Calculated properties

An O atom (bonded to 2 In and 2 Ga; to 1 In and 2 Ga without the defect; 3.20 Å from the defect) at an O vacancy (charge +2; the missing O was bonded to 1 In and 2 Ga; nearest metals Ga at 1.9 Å, Ga at 2.1 Å, In at 2.4 Å, In at 3.4 Å and In at 3.6 Å) in amorphous indium gallium oxide with an atomic In:Ga ratio of 1:1 was studied in DFT (r2SCAN) (remark: such values missed their lab check; a learned potential made the glass; the sign means little, as η is near 1), where its ¹⁷O quadrupolar coupling constant C_Q equals -4.23 MHz and its electric field gradient asymmetry parameter equals 0.94.